Computed values

## SrAuGa2Sn (Imm2), (100) surface, 6.5 Å film
mBEEF results
remark: doubtful: it includes the strain energy of another functional's geometry
surface energy: 0.80 J/m2

## BaMg2Zn2Ge2 (R-3m), (11-20) surface, 6.7 Å film
PBEsol results
surface energy: 0.64 J/m2

## Zr2InAl (I-4m2), (100) surface, 4.1 Å film
HSE06 results
remark: doubtful: it includes the strain energy of another functional's geometry
surface energy: 1.65 J/m2

## (1 0 0) tetragonal ordered SnAs$_{0.8}$P$_{0.2}$ surface (I4/mmm), 8.0 Å thick
LDA results
remark: doubtful: it includes the strain energy of another functional's geometry
surface energy: 0.70 J/m2

## (11$\bar{2}$0) rhombohedral TiPd$_{4}$Al$_{3}$ surface (R$\bar{3}$m), 6.5 Å thick
r²SCAN results
surface energy: 1.41 J/m2

## In2PSb (Cm), (010) surface, 8.8 Å film
r²SCAN results
surface energy: 0.50 J/m2

## (1 0 0) orthorhombic Ti$_{5}$In surface (Cmmm), 8.2 Å thick
HSE06 results
remark: doubtful: it includes the strain energy of another functional's geometry
surface energy: 1.83 J/m2

## (11$\bar{2}$0) rhombohedral ordered Ca$_{2}$NCl$_{0.5}$I$_{0.5}$ surface (R$\bar{3}$m), 9.2 Å thick
r2SCAN+SOC results
remark: doubtful: it includes the strain energy of another functional's geometry
surface energy: 0.83 J/m2

## (10$\bar{1}$0) hexagonal Zr$_{3}$PdAu$_{2}$Zn$_{3}$ surface (P$\bar{6}$2m), 19.3 Å thick
HSE06 results
remark: doubtful: it includes the strain energy of another functional's geometry
surface energy: 1.92 J/m2

## CaMgIn (Pnma), (001) surface, 17.5 Å film
HSE06 results
remark: doubtful: it includes the strain energy of another functional's geometry
surface energy: 0.82 J/m2

## SnPtGe (F-43m), (110) surface, 6.6 Å film
optB88-vdW results
surface energy: 0.76 J/m2

## Hf4Zr2CN5 (C2/m), (010) surface, 9.6 Å film
PBEsol results
surface energy: 3.02 J/m2

## (0 1 0) wurtzite-derived CdGeN$_{2}$ surface, 6.9 Å thick
PET-OMat-S (machine-learned potential) results
surface energy: 1.30 J/m2

## (0 1 0) monoclinic HgSn$_{3}$SbAs surface (P2$_{1}$/m), 8.2 Å thick
PBEsol results
surface energy: 0.46 J/m2

## Nb4VGa3 (I4/mcm), (101) surface, 11.1 Å film
HISS results
remark: doubtful: it includes the strain energy of another functional's geometry
surface energy: 2.56 J/m2

## (1 1 0) orthorhombic Y$_{4}$CN surface (Imma), 7.5 Å thick
LDA results
remark: doubtful: it includes the strain energy of another functional's geometry
surface energy: 1.21 J/m2